First-principles data

We ran r²SCAN on the (11-20) facet of 4H-ZnS (film thickness 5.7 Å) and found that its E_vac − E_CBM is 3.17 eV. In experiments on ZnS (phase not stated), the electron affinity is 3.9 eV (300 K). When Cl substituting for S (next to 1 Nb and 2 Ta) in a sheet of Ta3NbS8 (1 in 24) is calculated with PET-OMAD-S (machine-learned potential), the ΔE_sub is -0.74 eV. We ran HSE06@PBE on the (010) facet of Au2O3 in Fdd2, orthorhombic (film thickness 13.0 Å) (remark: doubtful: the step to a band edge, which was taken from another method's bands, may not hold here) and found that its theoretical electronic band gap is 1.11 eV. When the (001) facet of Si in C2/m, monoclinic (H-terminated 4.7 Å slab) is calculated with HSE06@PBE, the E_vac − E_CBM is 3.08 eV. We ran GGA-PBEsol on Al2Cu2Rh3Ni in Fmm2, orthorhombic and found that its V/N is 12.7 Å³ per atom. When the (001) facet of B20 RuSi (film thickness 7.1 Å) is calculated with r²SCAN, the E_vac − EF is 4.69 eV. When the (010) facet of ordered AlP0.5Sb0.5 in Cm, monoclinic (film thickness 4.1 Å) is calculated with HSE06@PBE, the theoretical electronic band gap is 2.39 eV. We ran MACE-MPA-0 (machine-learned potential) on CdCrSTe in P3m1, trigonal and found that its V/N is 22.3 Å³ per atom.